Pd3Ni5B4 (space group Cm); MACE-MPA-0 (machine-learned potential); formation energy -0.19 eV/atom
SnZn2Se3S (space group Cm); PET-MAD-S 1.6 (machine-learned potential); formation energy -0.68 eV/atom
Mn3NaO6 (space group C2/m); r2SCAN+rVV10 (remark: doubtful: it includes the strain energy of another functional's geometry); formation energy -2.08 eV/atom
MnAs2F12 (space group P-1); rVV10; formation energy -2.18 eV/atom